First-principles data

With RPBE ΔSCF on r2SCAN+rVV10 geometries, we obtain for a Si atom (bonded to 3 O and C) of intact adsorbed SiMe(OMe)3 on uncovered (111) face of copper (surface coverage 1.14 nm⁻²) (remark: not checked against measurements; the hole is probably overscreened in this small cell) a core-level Si 2p3/2 binding-energy shift (relative to Si bonded to 3 O and C in gaseous SiMe(OMe)3, after adding the adsorbate-free surface's work function) of 0.09 eV. Calculations on a Si atom (in Cl2HOSi; bonded to O and 2 Cl, and to O of the surface) of the adsorbed product of the step O-SiCl3* + H2O → O-SiCl2(OH)* + HCl (earlier: SiCl4 binds at O-H and loses Cl as HCl) on a-InGaZnO4 with OH coverage of 6.9 nm⁻² (surface coverage 0.86 nm⁻²) with PBEsol ΔSCF on r2SCAN+rVV10 geometries (remark: not checked against measurements; one small patch, and a learned potential made the glass; the surface is metastable, as it has a lower form; the product may have lower forms) yield a Si 2p3/2 core-level shift with respect to Si bound to 4 Cl atoms in gaseous SiCl4 of -2.69 eV. Calculations on a Si atom (in Br2Si; bonded to 2 Br, and to O and Ir of the surface) of reacted SiBr4 (split into Br2Si (on Ir and O) and 2 × Br (on Ir)) on Ir(111), with a quarter layer of O in fcc hollows (2×2) (coverage 0.98 per nm²) with r2SCAN ΔSCF on r2SCAN+rVV10 geometries (remark: not checked against measurements; other products may be lower) yield an E_B(Si 2p3/2) + Φ(adsorbate-free surface) − E_B(Si 2p3/2 of Si bonded to 4 Br in gas-phase SiBr4) of -3.37 eV, a Si 2p3/2 binding-energy shift excluding final-state relaxation, with the pre-adsorption surface work function added (reference: Si bonded to 4 Br in gas-phase SiBr4) of -1.11 eV and a final-state (FS) term of the Si 2p3/2 CLS (ref. Si bound to 4 Br in SiBr4 gas, adsorbate-free surface WF added) of -2.26 eV. With PBEsol ΔSCF on r2SCAN+rVV10 geometries, we obtain for a Si atom (in H7NSi3; bonded to 3 H and N) of reacted trisilylamine (split into H7NSi3 (on N) and 2 × H (on Al)) on bare AlN(10-10) (coverage 1.08 per nm²) (remark: not checked against measurements; other products may be lower) a Si 2p3/2 CLS (reference: Si bonded to 3 H and N in SiH3(NSi2H6) gas) of -0.85 eV.